| formula | symmetry | system | theory | remark | surface energy [J/m²] |
|---|---|---|---|---|---|
| Y3Pd3Ag2 | No. 193 | (10-11) surface plane, film thickness 6.6 Å | r2SCAN meta-GGA | - | 1.3 |
| Sr2P | Fd-3m | (001) surface, 9.3 Å film | DFT (PBEsol) | - | 0.4 |
| GeSi8C | No. 160 | (11-20) surface plane, film thickness 5.6 Å | HSE06 hybrid DFT | doubtful: it includes the strain energy of another functional's geometry | 1.2 |
| Ti2Ge | No. 129 | (100) surface plane, film thickness 11.0 Å | r2SCAN+SOC | doubtful: it includes the strain energy of another functional's geometry | 2.2 |
| BiTeS | No. 12 | (010) surface plane, film thickness 6.4 Å | PET-OMAD-S (machine-learned potential) | - | 0.4 |
| MgTi3O6 | R-3 | (11-20) surface, 10.3 Å film | r2SCAN meta-GGA | - | 1.4 |
| PtPd8Sn2 | No. 71 | (001) surface plane, film thickness 17.8 Å | r2SCAN-L | doubtful: it includes the strain energy of another functional's geometry | 1.3 |
| FeCo5Al6 | No. 65 | (010) surface plane, film thickness 18.0 Å | HISS | doubtful: it includes the strain energy of another functional's geometry | 2.9 |
| Cr3Rh4 | I4/mmm | (100) surface, 6.6 Å film | DFT (PBEsol) | doubtful | 2.8 |
| Nb2WMo6 | No. 12 | (100) surface plane, film thickness 12.1 Å | r2SCAN meta-GGA | - | 3.2 |
| Hf4ZnAlN2 | P-6m2 | (11-20) surface, 8.0 Å film | PET-OMat-S (machine-learned potential) | - | 1.8 |
| Zr3Pd5 | No. 123 | (110) surface plane, film thickness 7.3 Å | r2SCAN meta-GGA | - | 1.5 |
| IrPdCuGa | F-43m | (110) surface, 6.3 Å film | PET-OMat-S (machine-learned potential) | - | 1.5 |
| Ca6Zn5Ga | No. 65 | (010) surface plane, film thickness 15.3 Å | PET-OMat-S (machine-learned potential) | - | 0.5 |
| Sc5SbTe4 | No. 87 | (100) surface plane, film thickness 9.2 Å | HSE06 hybrid DFT | doubtful: it includes the strain energy of another functional's geometry | 0.6 |
| YMoN3 | No. 40 | (100) surface plane, film thickness 3.7 Å | HSE06 hybrid DFT | - | 1.1 |
| NP-LaPdSn | - | (001) surface plane, film thickness 11.9 Å | r2SCAN+SOC | doubtful: it includes the strain energy of another functional's geometry | 1.2 |
| La2Si2O7 | C2/m | (110) surface, 11.4 Å film | SevenNet-l3i5+D3(BJ) (machine-learned potential) | - | 0.9 |
| CoCu6Al | No. 166 | (11-20) surface plane, film thickness 8.0 Å | HSE06 hybrid DFT | doubtful: it includes the strain energy of another functional's geometry | 1.4 |
| ZrAu2Al | No. 225 | (110) surface plane, film thickness 7.0 Å | DFT (PBEsol) | - | 1.5 |
| hexagonal CsVCl3 | No. 194 | (10-10) surface plane, film thickness 12.4 Å | DFT (PBEsol) | not the ground state | 0.1 |
| Ru3Pt5 | No. 123 | (110) surface plane, film thickness 9.6 Å | r2SCAN meta-GGA | - | 2.5 |
| CdHg2SeTe2 | No. 44 | (100) surface plane, film thickness 4.5 Å | DFT-LDA | doubtful: it includes the strain energy of another functional's geometry | 0.3 |
| HfMoSb4 | No. 8 | (010) surface plane, film thickness 5.4 Å | DFT (PBEsol) | - | 1.4 |